Computed values

We ran r²SCAN on PaTeClO6 (Imma, orthorhombic) and found that its hole mass (along a) is 1.7 m_e and its hole mass (along c) is 33 m_e. When Sn6NbOF15 (Cc, monoclinic) is calculated with r²SCAN, the hole mass (along c) is 1.8 m_e, the hole mass (along a) is 7.5 m_e and the hole mass (along b) is 27 m_e. We ran r²SCAN+rVV10 on SrCuPS4 (I-4, tetragonal) and found that its hole mass (in the ab plane) is 5.7 m_e and its hole mass (along c) is 3.1 m_e. When C18H12N2S2 (C2, monoclinic) is calculated with r²SCAN+rVV10, the hole mass (along b) is 2.2 m_e, the hole mass (at 25° from the normal to the ab plane) is 3.3 m_e and the hole mass (at 7° from [10−1]) is 7.0 m_e. We ran r²SCAN on LaZr2F11 (Ibam) and found that its hole mass (along b) is 6.5 m_e, its hole mass (along a) is 12 m_e and its hole mass (along c) is 14 m_e. We ran r²SCAN on PbTiWO6 (P-31c, trigonal) and found that its hole mass (in the ab plane) is 0.71 m_e and its hole mass (along c) is 0.57 m_e. We ran r²SCAN+rVV10 on Cs3Y2PuTe6 (C2/m, monoclinic) and found that its hole mass (at 5° from a) is 0.27 m_e, its hole mass (along b) is 0.87 m_e and its hole mass (at 5° from the normal to the ab plane) is 3.5 m_e. When Zr3SBr7 (P3m1, trigonal) is calculated with r²SCAN+rVV10, the hole mass (in the ab plane) is 10 m_e and the hole mass (along c) is 14 m_e.